According to PBE+D3(BJ), a neutral O interstitial in Hf2Se3Te (space group P21/m) (24-atom cell, from the pure elements) has a formation energy of -2.19 eV.
At the DFT (PBEsol) level, a neutral vacant sulfur site in a sheet of ordered In0.5Ga0.5S0.5Se0.5 (supercell size: 36 atoms, reference: pure elements) shows a formation energy of 2.14 eV.